Calculated properties

hydroxylated (1̄11) face of monoclinic-phase HfO₂ bearing 2.3 terminal and 2.3 bridging OH groups per square nanometer, C atom (bonded to 2 H and 2 C; one of 2 alike) of intact adsorbed tricarbonyl(1,3-cyclohexadiene)ruthenium, coverage = 0.76/nm2 / PBEsol ΔSCF on r2SCAN+rVV10 geometries (remark: its lab check passed, but had no case like this) / C 1s XPS binding energy referred to the vacuum level of the surface before adsorption and calibrated to a single measured peak 290.48 eV
rutile SnO2 (space group P42/mnm), N on O's site, charge -1, atom: O with 3 Sn at 2.01 to 2.10 Å, 2.7 Å from the defect / PBEsol ΔSCF on r2SCAN geometries (remark: such values missed their lab check) / O 1s core-level binding energy shift from the defect-free crystal -0.72 eV
pseudomorphic Re on single-layer WS₂, 1 ML / r2SCAN+rVV10 / work function 5.14 eV / nearest-neighbour distance between first-layer atoms and substrate S atoms 2.29 Å / atoms-in-molecules (AIM) charge per atom of the first layer 0.40 e / unsigned Hirshfeld spin moment per atom in the outermost layer 0.00 Bohr magnetons / εd − EF (top layer) -1.13 eV
gas-phase ligand exchange between AlH(CH₃)₂ and SiH₃N(CH₃)₂ to form AlH(N(CH₃)₂)(CH₃) and SiH₃CH₃ / transition-state theory with Eckart tunneling on PBE0-D3(BJ)//ωB97X-D3(BJ) (remark: not checked against measurements; overstated, as the saddle lies below the reactants) / log10(k∞/cm³ molecule⁻¹ s⁻¹) at 100 °C -17.3 / log10(k∞/cm³ molecule⁻¹ s⁻¹) at 200 °C -17.1 / log10(k∞/cm³ molecule⁻¹ s⁻¹) at 300 °C -16.9 / log10(k∞/cm³ molecule⁻¹ s⁻¹) at 400 °C -16.8
N adatom on clean Cu(111), adsorbate loading of 1.14 per nm² / rev-vdW-DF2 (remark: the same calculation in r2SCAN+rVV10 missed its lab check) / binding energy to the surface (negative if bound) -3.87 eV / ΔE_ads relative to ½ N₂(g) 1.28 eV
gallium dangling bond back-bonded to three nitrogen atoms near the interface of Al₂O₃ with the (0001) surface of Al₀.₂₅Ga₀.₇₅N, 0.9 Å into the Al0.25Ga0.75N from interface 1, the Ga face, (0001), of Al0.25Ga0.75N against Al2O3, total charge 0, reaction: Ga• + H2 → Ga-H + H / HISS (remark: one path at one site in one model; the end was held apart, and is no minimum; not checked against measurements) / reverse energy barrier 0.12 eV / total-energy change from initial to final state 0.56 eV
Hf on Zn's site with added H near the interface of amorphous Al2O3 on amorphous InGaZn4O7, 2.3 Å into the amorphous InGaZn4O7 from interface 1 / HSE06 hybrid DFT (remark: one site in one model; this method missed its lab check) / Fermi contact coupling of 115In at the atom carrying the most spin, charge state +2 4495.4 MHz
pristine Mo(110), C atom (in C6H13S; bonded to 3 H and C) of reacted HexSH (split into C6H13S (on Mo) and H (on Mo)), coverage = 0.89/nm2 / r2SCAN on r2SCAN+rVV10 geometries (remark: other products may be lower) / ground-state partial charge on C from Bader analysis -0.01 e / atoms-in-molecules (AIM) charge on C with the core vacancy present and its charge counted -1.11 e / number of electrons gained by the adsorbate on core-hole formation from Bader analysis, which overestimates the charge transfer 0.37